Compound; Symmetry; System; Functional; Remark; Result
hexagonal WSi2; -; -1.2% biaxial strain in the (0001) plane; PBE; -; "energy relative to the unstrained cell 5.444 meV/atom; mean in-plane stress, positive in tension -5.156 GPa"
zinc-blende SiGe; #216; +3.38% shear strain between [110] and [001]; PBEsol; -; "energy relative to the unstrained cell 5.299 meV/atom; shear stress 2.365 GPa"
NiPtFe; #156; +1% biaxial strain in the (0001) plane; PET-OMat-S (machine-learned potential); -; "energy relative to the unstrained cell 3.113 meV/atom; mean in-plane stress, positive in tension 3.700 GPa"
AlInN2; R-3m; +1.5% uniaxial strain along [0001]; SCAN; -; "energy relative to the unstrained cell 2.915 meV/atom; uniaxial stress, positive in tension 6.840 GPa"
GaAl3As4; #215; -0.75% biaxial strain in the (111) plane; r2SCAN; -; "energy relative to the unstrained cell 1.493 meV/atom; mean in-plane stress, positive in tension -1.325 GPa"
Ni4N; Pm-3m; -0.5% biaxial strain in the (110) plane; MACE-MPA-0 (machine-learned potential); -; "energy relative to the unstrained cell 0.488 meV/atom; mean in-plane stress, positive in tension -1.572 GPa"
Sn5Ge7Si4; #156; +4.5% shear strain between [1-100] and [11-20]; PBEsol; -; "energy relative to the unstrained cell 3.797 meV/atom; shear stress 1.119 GPa"
Al8CuRuMo2; #25; -1% biaxial strain in the (001) plane; PET-OMAD-S (machine-learned potential); -; "energy relative to the unstrained cell 3.295 meV/atom; mean in-plane stress, positive in tension -3.080 GPa"
SnO; -; sheet, -0.5% uniaxial strain along a shortest lattice vector; r2SCAN; -; "energy relative to the unstrained cell -0.022 meV/atom; uniaxial stress, positive in tension 0.004 N/m"
Al2Sc3N5; #12; -4.5% biaxial strain in the (100) plane, other dimensions held; PBEsol; -; "energy relative to the unstrained cell 79.87 meV/atom; mean in-plane stress, positive in tension -30.84 GPa"
Al3InP4; P-43m; -1% uniaxial strain along [001]; PBE+D3(BJ); -; "energy relative to the unstrained cell 0.505 meV/atom; uniaxial stress, positive in tension -0.742 GPa"
cubic perovskite NbKO3; -; -1% biaxial strain in the (001) plane; LAK; -; "energy relative to the unstrained cell 4.292 meV/atom; mean in-plane stress, positive in tension -4.831 GPa"
Al6ZnSiN8; #6; +0.75% biaxial strain in the (010) plane; PET-OMat-S (machine-learned potential); -; "energy relative to the unstrained cell 1.499 meV/atom; mean in-plane stress, positive in tension 2.935 GPa"
TiSiO4; #65; -2.25% uniaxial strain along [100], other dimensions held; MACE-MPA-0+D3(BJ) (machine-learned potential); -; "energy relative to the unstrained cell 8.092 meV/atom; uniaxial stress, positive in tension -13.03 GPa"
W3V2N5; #187; +2.4% uniaxial strain along [0001], other dimensions held; PET-MAD-S 1.6 (machine-learned potential); -; "energy relative to the unstrained cell 11.26 meV/atom; uniaxial stress, positive in tension 15.57 GPa"
Ge5Si7; #156; -1.5% biaxial strain in the (10-10) plane; Tersoff (force field); -; "energy relative to the unstrained cell 5.631 meV/atom; mean in-plane stress, positive in tension -2.909 GPa"
CuSe2; Pnnm; +0.8% biaxial strain in the (001) plane; PET-MAD-S 1.6 (machine-learned potential); -; "energy relative to the unstrained cell 0.862 meV/atom; mean in-plane stress, positive in tension 0.864 GPa"
ZnMgRb2F6; #123; +1.5% biaxial strain in the (001) plane, other dimensions held; PET-OMAD-S (machine-learned potential); -; "energy relative to the unstrained cell 3.144 meV/atom; mean in-plane stress, positive in tension 2.365 GPa"
InAl3; #139; +2% biaxial strain in the (001) plane; RPBE; doubtful: the k-mesh, or the interpolation on it, may be too coarse; "energy relative to the unstrained cell 2.221 meV/atom; mean in-plane stress, positive in tension 1.057 GPa"
Al7As4Sb3; #160; +1% biaxial strain in the (0001) plane, other dimensions held; PET-OMAD-S (machine-learned potential); -; "energy relative to the unstrained cell 2.116 meV/atom; mean in-plane stress, positive in tension 1.311 GPa"
GaCoNa2O4; #12; +2.4% uniaxial strain along [010]; PET-OMat-S+D3(BJ) (machine-learned potential); -; "energy relative to the unstrained cell 4.205 meV/atom; uniaxial stress, positive in tension 5.751 GPa"
VTiCN; P4/mmm; -2% uniaxial strain along [001]; PBEsol; doubtful; energy relative to the unstrained cell 7.535 meV/atom
GaAl5N6; #157; -4.5% uniaxial strain along [0001], other dimensions held; LDA; -; "energy relative to the unstrained cell 25.04 meV/atom; uniaxial stress, positive in tension -17.08 GPa"
InScN2; #123; +1% uniaxial strain along [001]; LDA; -; "energy relative to the unstrained cell 0.827 meV/atom; uniaxial stress, positive in tension 2.477 GPa"
HgCdS2; #160; -0.5% uniaxial strain along [11-20]; WC; -; "energy relative to the unstrained cell 0.095 meV/atom; uniaxial stress, positive in tension -0.243 GPa"
SnSiGe2; #156; +1.6% biaxial strain in the (0001) plane, other dimensions held; GFN1-xTB (tight binding); -; "energy relative to the unstrained cell 5.588 meV/atom; mean in-plane stress, positive in tension 2.100 GPa"
OsSbSe; #14; +2.4% biaxial strain in the (001) plane, other dimensions held; PBEsol; -; "energy relative to the unstrained cell 24.80 meV/atom; mean in-plane stress, positive in tension 8.122 GPa"
In2Ga3As5; R3m; +1% biaxial strain in the (0001) plane; PET-OMat-S (machine-learned potential); -; "energy relative to the unstrained cell 1.842 meV/atom; mean in-plane stress, positive in tension 1.110 GPa"
CuSnO2; -; 2D form, +3% uniaxial strain in its plane, at right angles to a shortest lattice vector; SevenNet-l3i5 (machine-learned potential); -; "energy relative to the unstrained cell 4.570 meV/atom; uniaxial stress, positive in tension 1.307 N/m"
TiC; #194; +2% biaxial strain in the (10-10) plane; PET-OMat-S (machine-learned potential); -; "energy relative to the unstrained cell 8.399 meV/atom; mean in-plane stress, positive in tension 5.505 GPa"
Sc7Mg; #187; +2.4% biaxial strain in the (0001) plane, other dimensions held; PET-OMat-S (machine-learned potential); -; "energy relative to the unstrained cell 9.888 meV/atom; mean in-plane stress, positive in tension 2.570 GPa"
TiMoS4; P-6m2; -1.5% biaxial strain in the (0001) plane; GFN1-xTB (tight binding); doubtful: it relaxed to a cell whose proportions differ from the given one's by over 8%; "energy relative to the unstrained cell 4.519 meV/atom; mean in-plane stress, positive in tension -2.910 GPa"